Calculated properties

Calculations on an In atom (with a share of the trapped electrons; neighbours O at 2.12, 2.14 and 2.18 Å; nearest metal In at 2.90 Å; 3.11 Å from the defect) at interstitial H (charge -1; as a hydroxyl; nearest metals Ga at 2.5 Å, Ga at 2.6 Å, Zn at 2.6 Å, In at 2.7 Å and Ga at 2.8 Å) in amorphous InGaZnO₄ generated with a cooling rate of 270 K/ps with r2SCAN ΔSCF (remark: not checked against measurements; a learned potential made the glass; it may ionize in a larger cell; metals trap two of the electrons, and in HSE06 such forms are almost never as stable as charge +1; includes a lasting rearrangement of the glass; without the cell's charged background, about 0.2 eV higher per unit of positive charge) yield an In 3d core-level shift (CLS) from the mean In binding energy in the pristine film of -0.53 eV.